GGA-PBEsol run on 4H-silicon carbide in P6₃mc, no. 186, Zn_{Si}, polytype 4H, site Si(h), charge state 0, 2 unpaired e⁻ (remark: rough, as its electronic state depends on the k-points; sensitive to a small gap between the defect's levels) finished: minimum principal value of the onsite force-constant tensor Φii of the zinc atom = 9.5 eV/Å², intermediate principal value of the onsite force-constant tensor Φii of the zinc atom = 11.3 eV/Å², on-site force constant of Zn along the stiffest direction = 12.4 eV/Å²
HSE run on cubic zinc selenide finished: onsite force constant Φii of the zinc atom along any direction = 6.1 eV/Å²
HSE run on beta-silicon nitride in P6₃/m, no. 176, Znᵢ, net charge +2 e (remark: rough, as an atom is too loosely held to be harmonic) finished: minimum principal value of the onsite force-constant tensor Φii of the zinc atom = 1.4 eV/Å², intermediate principal value of the onsite force-constant tensor Φii of the zinc atom = 7.7 eV/Å², on-site force constant of Zn along the stiffest direction = 7.7 eV/Å²
GGA-PBEsol run on cubic indium arsenide in F4̄3m, no. 216, Zn_{In}, net charge -1 e (remark: its small supercell probably lowers the symmetry; the host's gap nearly or wholly closes in this functional) finished: minimum principal value of the onsite force-constant tensor Φii of the zinc atom = 5.6 eV/Å², intermediate principal value of the onsite force-constant tensor Φii of the zinc atom = 5.6 eV/Å², on-site force constant of Zn along the stiffest direction = 5.7 eV/Å²
HSE run on cubic diamond (carbon), Zn_{C}, net charge -2 e (remark: from a small supercell, whose images affect the defect strongly) finished: onsite force constant Φii of the zinc atom along any direction = 38.5 eV/Å²
HSE run on wurtzite aluminum nitride in P6₃mc, no. 186, Znᵢ, net charge +2 e finished: minimum principal value of the onsite force-constant tensor Φii of the zinc atom = 9.9 eV/Å², intermediate principal value of the onsite force-constant tensor Φii of the zinc atom = 9.9 eV/Å², on-site force constant of Zn along the stiffest direction = 23.2 eV/Å²